DFT results

[DFT (r2SCAN)] CuAl₂AsSe₂ in I4̄m2, no. 119: EPC constant λ at a p-type doping level of 0.1 holes/atom (r2SCAN) = 0.23, ω_log (r2SCAN, 0.1 holes/atom) = 13.3 meV, superconducting critical temperature Tc at a hole doping of 0.1 per atom (anisotropic theory, r2SCAN) = 0.0 K, r2SCAN superconducting transition temperature at a doping of 0.1 holes per atom = 0.0 K
[DFT (r2SCAN)] CdGaSbTe in R3m, no. 160: EPC constant λ at a p-type doping level of 0.1 holes/atom (r2SCAN) = 0.32, ω_log (r2SCAN, 0.1 holes/atom) = 9.3 meV, superconducting critical temperature Tc at a hole doping of 0.1 per atom (anisotropic theory, r2SCAN) = 0.0 K, r2SCAN superconducting transition temperature at a doping of 0.1 holes per atom = 0.0 K
[DFT (r2SCAN)] Sc₂GeTe₄ in C2/m, no. 12: EPC constant λ at a p-type doping level of 0.1 holes/atom (r2SCAN) = 0.53, ω_log (r2SCAN, 0.1 holes/atom) = 8.5 meV, superconducting critical temperature Tc at a hole doping of 0.1 per atom (anisotropic theory, r2SCAN) = 1.4 K, r2SCAN superconducting transition temperature at a doping of 0.1 holes per atom = 1.3 K
[DFT (r2SCAN)] CuPS in Pnma, no. 62: EPC constant λ at a p-type doping level of 0.1 holes/atom (r2SCAN) = 0.23, ω_log (r2SCAN, 0.1 holes/atom) = 18.2 meV, superconducting critical temperature Tc at a hole doping of 0.1 per atom (anisotropic theory, r2SCAN) = 0.0 K, r2SCAN superconducting transition temperature at a doping of 0.1 holes per atom = 0.0 K